DFT results

Within PBEsol, Ga,F-codoped monoclinic ZrO2 (P21/c) with Ga on 3.12% of cation sites and F on 1.56% of anion sites (stress-free, one quasi-random Zr31GaO63F cell) is found to have a mean static permittivity (at fixed strain) of 20.3, a lowest principal static permittivity (at fixed strain) of 16.8, a middle principal static permittivity (at fixed strain) of 21.3 and a highest principal static permittivity (at fixed strain) of 22.8.
Within LDA, Pca2₁ ZrO2 with 18.8% Sb on cation sites, compensated by vacancies on 4.69% of O sites (stress-free, one quasi-random Zr26Sb6O61 cell) is found to have a mean static permittivity (at fixed strain) of 26.7, a static permittivity along the long axis a (at fixed strain) of 23.8, a static permittivity along b (at fixed strain) of 28.2 and a static permittivity along the polar axis c (at fixed strain) of 28.3.
P42/nmc tetragonal ZrO2 containing 3.12% cerium on the metal sites (stress-free, one quasi-random Zr31CeO64 cell) was studied in r2SCAN (remark: the same calculation in r2SCAN+rVV10 missed its lab check), where its mean static permittivity (at fixed strain) equals 56.3, its lowest principal static permittivity (at fixed strain) equals 18.6, its middle principal static permittivity (at fixed strain) equals 74.5 and its highest principal static permittivity (at fixed strain) equals 75.9.
polar orthorhombic (Pca21) ZrO2 with Sb on 12.5% of the cation sites and compensating vacancies on 3.12% of the O sites (stress-free, one quasi-random Zr28Sb4O62 cell) was studied in HSE06, where its mean static permittivity (at fixed strain) equals 35.9, its static permittivity along the long axis a (at fixed strain) equals 24.0, its static permittivity along b (at fixed strain) equals 33.2 and its static permittivity along the polar axis c (at fixed strain) equals 50.4.
Within PBEsol, the 8-formula-unit anatase TiO2 cell containing 2 Ga_Ti and 2 Cl_O (lowest arrangement found, stress-free, space group P21, the ideal anatase cell's axes a ≤ b, single domain at 0 K and fixed strain) (remark: the same calculation in r2SCAN+rVV10 missed its lab check; the anatase cell is probably only metastable) is found to have a mean static permittivity of 25.9, a static permittivity along a of 31.8, a static permittivity along b of 31.8 and a static permittivity along c of 14.3.
Sc-doped monoclinic HfO2 (P21/c) with Sc on 12.5% of cation sites and charge-compensating vacancies on 3.12% of O sites (clamped to the polar phase's (001) plane at -2% biaxial strain, in its own lowest orientation, one quasi-random Hf28Sc4O62 cell) was studied in r2SCAN (remark: not checked against measurements), where its mean static permittivity (at fixed strain) equals 16.4, its static permittivity normal to the film (at fixed strain, with its long axis along the film's normal and its twofold axis in the film's plane) equals 14.9, its mean optical permittivity equals 4.51, its lowest principal static permittivity (at fixed strain) equals 14.2, its middle principal static permittivity (at fixed strain) equals 17.3 and its highest principal static permittivity (at fixed strain) equals 17.6.
Within LDA, Sr-doped, O-deficient tetragonal ZrO2 (P42/nmc) with Sr on 3.12% of cation sites and compensating vacancies on 1.56% of O sites (clamped to the polar phase's (111) plane at +1% biaxial strain, in its own lowest orientation, one quasi-random Zr31SrO63 cell) (remark: the same calculation in r2SCAN+rVV10 missed its lab check) is found to have a mean static permittivity (at fixed strain) of 44.5, a static permittivity normal to the film (at fixed strain, with its fourfold axis at about 55° to the film's normal) of 34.5, a lowest principal static permittivity (at fixed strain) of 22.1, a middle principal static permittivity (at fixed strain) of 44.0 and a highest principal static permittivity (at fixed strain) of 67.5.
Ca-doped monoclinic Hf0.5Zr0.5O2 (P21/c) with Ca on 6.25% of cation sites and charge-compensating vacancies on 3.12% of O sites (clamped to the polar phase's (001) plane at -2% biaxial strain, in its own lowest orientation, one quasi-random Hf15Zr15Ca2O62 cell) was studied in LDA (remark: not checked against measurements), where its mean static permittivity (at fixed strain) equals 17.2, its static permittivity normal to the film (at fixed strain, with its long axis along the film's normal and its twofold axis in the film's plane) equals 14.9, its mean optical permittivity equals 5.04, its lowest principal static permittivity (at fixed strain) equals 14.7, its middle principal static permittivity (at fixed strain) equals 17.9 and its highest principal static permittivity (at fixed strain) equals 18.9.
Within PBEsol, a (111) superlattice of perovskite SrTiO3 and CaHfO3 (3 and 1 cation planes in turn, stress-free, space group R3, pseudocubic axes a ≤ b ≤ c, single domain at 0 K and fixed strain) (remark: the same calculation in r2SCAN+rVV10 missed its lab check; the cell is polar, so this may be a frozen ferroelectric's response; omits the quantum motion that keeps real SrTiO3 non-polar) is found to have a mean static permittivity of 70.0, a static permittivity normal to the layers of 63.4, a static permittivity along a of 70.1, a static permittivity along b of 70.6 and a static permittivity along c of 69.4.
the polar Pca2₁ phase of HfO2 with 12.5 cat.% Nb and N on 6.25% of anion sites (stress-free, one quasi-random Hf28Nb4O60N4 cell) was studied in r2SCAN+rVV10, where its mean static permittivity (at fixed strain) equals 23.4, its static permittivity along the long axis a (at fixed strain) equals 20.8, its static permittivity along b (at fixed strain) equals 25.2 and its static permittivity along the polar axis c (at fixed strain) equals 24.2.
monoclinic (P21/c) ZrO2 with Y on 12.5% of the cation sites and Ta on 12.5% of the cation sites (stress-free, one quasi-random Zr24Y4Ta4O64 cell) was studied in LDA, where its mean static permittivity (at fixed strain) equals 20.0, its lowest principal static permittivity (at fixed strain) equals 16.1, its middle principal static permittivity (at fixed strain) equals 20.9 and its highest principal static permittivity (at fixed strain) equals 23.0.
Within r2SCAN+rVV10, tetragonal (P42/nmc) ZrO2 with Ca on 3.12% of the cation sites and compensating vacancies on 1.56% of the O sites (clamped to the polar phase's (001) plane at +1% biaxial strain, in its own lowest orientation, one quasi-random Zr31CaO63 cell) (remark: this method missed its lab check) is found to have a mean static permittivity (at fixed strain) of 63.2, a static permittivity normal to the film (at fixed strain, with its fourfold axis in the film's plane) of 82.0, a lowest principal static permittivity (at fixed strain) of 19.0, a middle principal static permittivity (at fixed strain) of 74.0 and a highest principal static permittivity (at fixed strain) of 96.5.
Within r2SCAN+rVV10, Zr-substituted Pca2₁ HfO2, 50% of cation sites (stress-free, one quasi-random Hf16Zr16O64 cell) is found to have a mean static permittivity (at fixed strain) of 22.9, a static permittivity along the long axis a (at fixed strain) of 20.0, a static permittivity along b (at fixed strain) of 24.8 and a static permittivity along the polar axis c (at fixed strain) of 23.8.
Within HSE06, P21/c Hf0.5Zr0.5O2 co-doped with 6.25% Al and 6.25% Gd on the cation sublattice, charge-compensated by vacancies on 3.12% of O sites (stress-free, one quasi-random Hf14Zr14Al2Gd2O62 cell) (remark: a more distorted form of the stress-free monoclinic phase is lower) is found to have a mean static permittivity (at fixed strain) of 18.2, a lowest principal static permittivity (at fixed strain) of 15.7, a middle principal static permittivity (at fixed strain) of 18.6 and a highest principal static permittivity (at fixed strain) of 20.3.
Within r2SCAN+rVV10, Pca2₁ Hf0.5Zr0.5O2 with 6.25% Y on cation sites, compensated by vacancies on 1.56% of O sites ((001) film at 0% biaxial strain, one quasi-random Hf15Zr15Y2O63 cell) (remark: not checked against measurements) is found to have a mean static permittivity (at fixed strain) of 22.8, a static permittivity normal to the film (at fixed strain) of 24.6, a mean optical permittivity of 4.82, a static permittivity along the long axis a (at fixed strain) of 19.8, a static permittivity along b (at fixed strain) of 24.1 and a static permittivity along the polar axis c (at fixed strain) of 24.6.
rutile-type TiO2 ((111) film strained 25% of the way to the lattice of IrO2, space group C2/m, the ideal rutile cell's axes a ≤ b, single domain at 0 K and fixed strain) was studied in LDA (remark: the same calculation in r2SCAN+rVV10 missed its lab check; undoped rutile TiO2 comes out much too soft), where its mean static permittivity equals 281, its static permittivity normal to the film equals 304, its static permittivity along a equals 229, its static permittivity along b equals 229 and its static permittivity along c equals 387.
Ce-substituted Pca2₁ HfO2, 6.25% of cation sites ((001) film at -1% biaxial strain, one quasi-random Hf30Ce2O64 cell) was studied in PBEsol (remark: not checked against measurements), where its mean static permittivity (at fixed strain) equals 22.7, its static permittivity normal to the film (at fixed strain) equals 23.4, its mean optical permittivity equals 5.32, its static permittivity along the long axis a (at fixed strain) equals 20.2, its static permittivity along b (at fixed strain) equals 24.5 and its static permittivity along the polar axis c (at fixed strain) equals 23.4.
Within r2SCAN, polar orthorhombic (Pca21) ZrO2 with La on 12.5% of the cation sites and compensating vacancies on 3.12% of the O sites, with the dopants filling adjacent cation planes in turn, normal to the polar phase's a axis (stress-free, Zr28La4O62 cell) (remark: a more distorted form of the stress-free polar phase is lower) is found to have a mean static permittivity (at fixed strain) of 31.8, a static permittivity along the long axis a (at fixed strain) of 23.9, a static permittivity along b (at fixed strain) of 33.6 and a static permittivity along the polar axis c (at fixed strain) of 37.9.
perovskite BaTiO3 with 2 Zr for Ti in 8 formula units (one quasi-random cell, stress-free, space group Cm, pseudocubic axes a ≤ b ≤ c, single domain at 0 K and fixed strain) was studied in LDA (remark: the same calculation in r2SCAN+rVV10 missed its lab check; the cell is polar, so this may be a frozen ferroelectric's response), where its mean static permittivity equals 50.4, its static permittivity along a equals 60.4, its static permittivity along b equals 60.4 and its static permittivity along c equals 30.5.
Within r2SCAN+rVV10, Sc-Nb co-doped m-Hf0.5Zr0.5O2 (P21/c), 12.5 cat% Sc and 12.5 cat% Nb (stress-free, one quasi-random Hf12Zr12Sc4Nb4O64 cell) is found to have a mean static permittivity (at fixed strain) of 20.0, a lowest principal static permittivity (at fixed strain) of 16.1, a middle principal static permittivity (at fixed strain) of 21.1 and a highest principal static permittivity (at fixed strain) of 22.9.
Within r2SCAN, tetragonal (P42/nmc) Hf0.5Zr0.5O2 with La on 6.25% of the cation sites and Ta on 6.25% of the cation sites (clamped to the polar phase's (001) plane at -2% biaxial strain, in its own lowest orientation, one quasi-random Hf14Zr14La2Ta2O64 cell) (remark: the same calculation in r2SCAN+rVV10 missed its lab check; the tetragonal cell is distorted, and is tetragonal only on average; functionals disagree widely) is found to have a mean static permittivity (at fixed strain) of 28.7, a static permittivity normal to the film (at fixed strain, with its fourfold axis along the film's normal) of 19.1, a lowest principal static permittivity (at fixed strain) of 19.0, a middle principal static permittivity (at fixed strain) of 32.4 and a highest principal static permittivity (at fixed strain) of 34.6.
La-doped, O-deficient tetragonal HfO2 (P42/nmc) with La on 6.25% of cation sites and compensating vacancies on 1.56% of O sites (clamped to the polar phase's (111) plane at +1% biaxial strain, in its own lowest orientation, one quasi-random Hf30La2O63 cell) was studied in r2SCAN (remark: the same calculation in r2SCAN+rVV10 missed its lab check; the tetragonal cell is distorted, and is tetragonal only on average), where its mean static permittivity (at fixed strain) equals 33.9, its static permittivity normal to the film (at fixed strain, with its fourfold axis at about 55° to the film's normal) equals 26.6, its lowest principal static permittivity (at fixed strain) equals 24.9, its middle principal static permittivity (at fixed strain) equals 29.8 and its highest principal static permittivity (at fixed strain) equals 47.1.
Within PBEsol, a periodic stack of TiO2 and SnO2 (101) layers sharing one rutile lattice (2 and 1 cation planes in turn, stress-free, space group P21/c, the ideal rutile cell's axes, single domain at 0 K and fixed strain) (remark: the same calculation in r2SCAN+rVV10 missed its lab check; the rutile cell can't hold a distortion that may lower it; undoped rutile TiO2 comes out much too soft) is found to have a mean static permittivity of 37.3, a static permittivity normal to the layers of 31.8, a static permittivity along a of 33.6, a static permittivity along b of 47.2 and a static permittivity along c of 31.2.
Y-Ta co-doped m-Hf0.5Zr0.5O2 (P21/c), 3.12 cat% Y and 3.12 cat% Ta (stress-free, one quasi-random Hf15Zr15YTaO64 cell) was studied in r2SCAN, where its mean static permittivity (at fixed strain) equals 19.1, its lowest principal static permittivity (at fixed strain) equals 15.7, its middle principal static permittivity (at fixed strain) equals 19.9 and its highest principal static permittivity (at fixed strain) equals 21.7.
Within PBEsol, Zr-substituted perovskite SrTiO3 (1 Zr on Ti sites per 4 formula units) ((001) film at -2% biaxial strain, space group P4, pseudocubic axes a ≤ b, single domain at 0 K and fixed strain) (remark: the same calculation in r2SCAN+rVV10 missed its lab check; for one orientation of the dopants; the cell is polar, so this may be a frozen ferroelectric's response; omits the quantum motion that keeps real SrTiO3 non-polar) is found to have a mean static permittivity of 112, a static permittivity normal to the film of 42.5, a static permittivity along a of 147, a static permittivity along b of 147 and a static permittivity along c of 42.5.
Pca2₁ HfO2 with 6.25% Gd on cation sites, compensated by vacancies on 1.56% of O sites ((111) film at +3% biaxial strain, one quasi-random Hf30Gd2O63 cell) was studied in LDA (remark: not checked against measurements), where its mean static permittivity (at fixed strain) equals 26.9, its static permittivity normal to the film (at fixed strain) equals 24.9, its mean optical permittivity equals 5.08, its static permittivity along the long axis a (at fixed strain) equals 21.4, its static permittivity along b (at fixed strain) equals 28.4 and its static permittivity along the polar axis c (at fixed strain) equals 30.9.
Ga-doped, O-deficient tetragonal ZrO2 (P42/nmc) with Ga on 6.25% of cation sites and compensating vacancies on 1.56% of O sites (clamped to the polar phase's (111) plane at 0% biaxial strain, in its own lowest orientation, one quasi-random Zr30Ga2O63 cell) was studied in LDA (remark: the same calculation in r2SCAN+rVV10 missed its lab check), where its mean static permittivity (at fixed strain) equals 37.4, its static permittivity normal to the film (at fixed strain, with its fourfold axis at about 55° to the film's normal) equals 36.1, its lowest principal static permittivity (at fixed strain) equals 21.0, its middle principal static permittivity (at fixed strain) equals 44.2 and its highest principal static permittivity (at fixed strain) equals 47.0.
Within r2SCAN+rVV10, polar orthorhombic (Pca21) Hf0.5Zr0.5O2 with Zn on 3.12% of the cation sites and compensating vacancies on 1.56% of the O sites ((111) film at -2% biaxial strain, one quasi-random Zr16Hf15ZnO63 cell) (remark: not checked against measurements) is found to have a mean static permittivity (at fixed strain) of 22.3, a static permittivity normal to the film (at fixed strain) of 23.5, a mean optical permittivity of 4.87, a static permittivity along the long axis a (at fixed strain) of 19.1, a static permittivity along b (at fixed strain) of 22.9 and a static permittivity along the polar axis c (at fixed strain) of 24.8.
Ruddlesden-Popper Sr4Ti3O10 with 2 La for Sr and 2 Al for Ti in 2 formula units (lowest arrangement found, stress-free, space group P1, the ideal Ruddlesden-Popper cell's axes a ≤ b, single domain at 0 K and fixed strain) was studied in LDA (remark: the same calculation in r2SCAN+rVV10 missed its lab check; functionals disagree on whether it's polar; the cell is polar, so this may be a frozen ferroelectric's response; its symmetry isn't settled), where its mean static permittivity equals 40.2, its static permittivity along a equals 48.6, its static permittivity along b equals 48.7 and its static permittivity along c equals 23.4.
ZrO2, tetragonal, S.G. P42/nmc, cation sites 6.25% Sc and 6.25% Nb (stress-free, one quasi-random Zr28Sc2Nb2O64 cell) was studied in HSE06 (remark: the same calculation in r2SCAN+rVV10 missed its lab check), where its mean static permittivity (at fixed strain) equals 56.4, its lowest principal static permittivity (at fixed strain) equals 18.9, its middle principal static permittivity (at fixed strain) equals 72.9 and its highest principal static permittivity (at fixed strain) equals 77.5.
Within r2SCAN+rVV10, monoclinic (P21/c) Hf0.5Zr0.5O2 with Be on 3.12% of the cation sites and compensating vacancies on 1.56% of the O sites (clamped to the polar phase's (111) plane at +2% biaxial strain, in its own lowest orientation, one quasi-random Zr16Hf15BeO63 cell) (remark: not checked against measurements) is found to have a mean static permittivity (at fixed strain) of 19.6, a static permittivity normal to the film (at fixed strain, with its long axis at about 55° to the film's normal, its twofold axis at about 55° to the film's normal and the normal within its obtuse angle) of 19.8, a mean optical permittivity of 4.80, a lowest principal static permittivity (at fixed strain) of 17.2, a middle principal static permittivity (at fixed strain) of 20.2 and a highest principal static permittivity (at fixed strain) of 21.3.
Within r2SCAN+rVV10 with PBEsol's Born charges and ε∞, a periodic stack of TiO2 and GeO2 (100) layers sharing one rutile lattice (7 and 1 cation planes in turn, stress-free, space group P2/m, the ideal rutile cell's axes, single domain at 0 K and fixed strain) (remark: this method missed its lab check; undoped rutile TiO2 comes out much too soft) is found to have a mean static permittivity of 161, a static permittivity normal to the layers of 83.2, a static permittivity along a of 83.3, a static permittivity along b of 116 and a static permittivity along c of 282.